formula	symmetry	experimental value	functional	remark	largest ωLO among the polar modes [cm^-1]
cuspidine (Ca4Si2O7F2)	-	-	DFT (r2SCAN)	-	1075
CrLiCsO4	P21/c, #14	-	DFT (r2SCAN)	-	1008
Bi2GeS4	Pnma	-	r2SCAN and r2SCAN+rVV10	-	315
SrLaMo2O8	I-4	-	r2SCAN+U and HSE06	-	885
CsH2F3	P212121, #19	-	DFT (r2SCAN)	-	2725
MnAg2F6	C2/m, #12	-	r2SCAN+U and HSE06	has imaginary modes	663
MoTiAgO6	P1, #1	-	r2SCAN and HSE06	-	857
monoclinic MnNiLa2O6	-	-	r2SCAN+U and HSE06	-	685
CrBeCe3S7	P63, #173	-	r2SCAN+U and PBEsol+U	-	534
ScYN2	R-3m, #166	-	DFT (r2SCAN)	-	598
CrKP2S7	C2, #5	-	r2SCAN and HSE06	-	628
InSbSe3	Cmc21, #36	-	r2SCAN and r2SCAN+rVV10	-	225
AlPO4	P21, #4	-	DFT (r2SCAN)	-	1282
AuAgBaS2	Cmme, #67	-	DFT (r2SCAN)	-	346
AlGaS3	Cc, #9	-	DFT (r2SCAN)	-	535
Fe3B7O14	Cc, #9	-	r2SCAN+U and HSE06	-	1433
Ca2BaAs2	P-3m1, #164	-	r2SCAN and r2SCAN+rVV10	-	242
Sn(PO4)F	Pnma	-	DFT (r2SCAN)	-	1203
β-KSiH3	Pnma	-	DFT (r2SCAN)	-	2000
WScSr2O6	R-3, #148	-	r2SCAN+U and HSE06	-	733
ThOSe	P4/nmm	-	DFT (r2SCAN)	-	560
SrSc2O4	Pnma	-	DFT (r2SCAN)	-	668
cubic SrCl2	-	zone-centre LO phonon = 243 cm⁻¹ (fluorite)	r2SCAN and r2SCAN+rVV10	-	233
CsMoO11N3	C2, #5	-	DFT (r2SCAN)	-	1644
RbNaTiO3	C2/c	-	DFT (r2SCAN)	-	863
MnCa2O4	I4/mmm, #139	-	r2SCAN+U and HSE06	-	868
PdHg2Rb2Br8	C2/m, #12	-	r2SCAN and r2SCAN+rVV10	-	254
Sr2MoO5	P1	-	DFT (r2SCAN)	-	899
GeI2	P63mc, #186	-	r2SCAN and r2SCAN+rVV10	-	188
Ag2Cr2SnS6	C2/m	-	r2SCAN and PBEsol+U	-	405
inverse trirutile WV2O6	-	-	PBEsol+U	-	752
Fe4Sr4O11	Cmmm, #65	-	r2SCAN+U and PBEsol+U	-	701